With PBEsol, we obtain for the (110) surface of V3Se4 (space group C2/m) (12.8 Å film) (remark: not the ground state) a surface energy σ of 0.95 J m⁻².
With PBEsol, we obtain for the point defect V_Pd^× (12-fold site) in ZrPd5Ga (space group P4/mmm, no. 123) (28-atom supercell, referenced to the pure elements) an energy of formation of 2.24 eV.
Calculations on Pt4Ni3PdAu4Ga4 (space group I4mm, no. 107) with PBEsol yield a compression modulus of 198 GPa.
With PBEsol, we obtain for a neutral Ag vacancy in BaSrAg2Zn2 (space group P-3m1) (24-atom cell, from the pure elements) an energy of formation of 0.77 eV.
With HSE06, we obtain for the (11-20) surface of GaBP2 (space group P3m1) (8.7 Å film) an ionization potential of 5.58 eV.
With r2SCAN, we obtain for a neutral Cu interstitial in K4HClBr2 (space group P2/m) (32-atom cell, from the pure elements) an energy of formation of 2.17 eV.
Calculations on a neutral S vacancy (site 2 of 8) in a sheet of TiMo4S8Se2 (30-atom cell) with GFN1-xTB (tight binding) yield a computed widest band gap in the vicinity of the Fermi level of 0.231 eV and a computed energy of the lowest unoccupied state relative to the highest occupied state of 0.000 eV.
With HSE06, we obtain for a (001) film of ScTiSi (thickness ≈ 7 Å, indices referred to the ordered cell) a work function Φ of 3.08 eV.
With HSE06, we obtain for a (10-10) film of Au5Ag (about 9 Å thick ({11-20} on the underlying hexagonal axes), with Ni for the outermost Au) (remark: doubtful) a net magnetization of 0.32 μ_B/atom.
With PBEsol+D3, we obtain for the point defect Ga_Zn (site 6 of 6) in CdZn3S2Te2 (space group Cm, no. 8) (site fraction 1/12) (remark: doubtful: it includes the strain energy of another functional's geometry) a substitution energy E_sub of 0.59 eV.
With HISS, we obtain for ScTe (space group P6_3/mmc, no. 194) a density of states N(E) averaged over approximately EF ± 0.4 eV of 0.459 states/eV per atom.
Calculations on the point defect Zr_In^× in Zr2PdNi3In2 (space group P-4m2, no. 115) (32-atom supercell, referenced to the pure elements) with r2SCAN yield an energy of formation of 0.44 eV.
Calculations on ZnHg2SSe2 (space group Cmc2_1, no. 36) with r2SCAN yield a formation energy from the elements of -0.48 eV atom⁻¹.
With r2SCAN, we obtain for a (001) film of Ni5SnAs2 (~11 Å thick, indexed on the ordered crystal's axes, outermost As replaced by Bi) a work function Φ of 4.23 eV.
With HSE06, we obtain for the point defect O_F (next to 6 F and 3 La) in trigonal LaF3 (site fraction 1/54) a computed widest band gap in the vicinity of the Fermi level of 5.000 eV, a computed energy of the lowest unoccupied state relative to the highest occupied state of 3.826 eV, a net magnetic moment of the simulation cell (spin only) of 1 μB and a largest atomic spin magnetic moment of 0.925 μB. As measured, undoped LaF3 (P-3c1) has a band gap of 10.0 eV (approximate value).
Calculations on a neutral P vacancy (site 2 of 3) in In6Al2N5P3 (space group Cm) (32-atom cell) with r2SCAN yield a density of states N(E) averaged over approximately EF ± 0.4 eV of 0.109 states/eV per atom.
Calculations on the point defect W_Ti in Cu3Au-type TiPt3 (site fraction 1/8) with r²SCAN-L (remark: doubtful) yield a density of states N(E) averaged over approximately EF ± 0.4 eV of 0.940 states/eV per atom.
With OFR2, we obtain for the point defect Au_Cr in A15 Cr3Ge (site fraction 1/24) a density of states N(E) averaged over approximately EF ± 0.4 eV of 0.857 states/eV per atom.
With PBEsol, we obtain for a (010) film of MnCr2TaO8 (thickness ≈ 10 Å, indices referred to the ordered cell) (remark: not the ground state) a work function Φ of 6.02 eV.
Calculations on the Cs2RbFeF6 (110) surface (space group Fm-3m, no. 225) (d_slab = 6.5 Å) with HISS yield an ionization potential of 8.04 eV.
With GAM, we obtain for Ba2Si3 (space group Cmcm, no. 63) a density of states N(E) averaged over approximately EF ± 0.4 eV of 0.520 states/eV per atom.
With PBEsol, we obtain for the point defect Pt_Ru (site 4 of 4) in Ru7Ni3 (space group P-6m2, no. 187) (14.3% Pt-doped) a density of states N(E) averaged over approximately EF ± 0.4 eV of 1.142 states/eV per atom, a spin polarization near EF of -19.53 %, a net magnetic moment of the simulation cell (spin only) of 1.269 μB and a largest atomic spin magnetic moment of 0.599 μB.
With PBEsol, we obtain for AgCu2Al3In (space group Amm2, no. 38) (remark: doubtful: the cell and its end members may not have kept one structure) a mixing energy relative to AgCu2Al4 and AgCu2In4 in the I4mm structure of 42.04 meV/atom.
With HSE12s, we obtain for the (010) surface of Sc6SbSe5 (space group C2/m) (17.4 Å film) a computed band gap of 0.00 eV.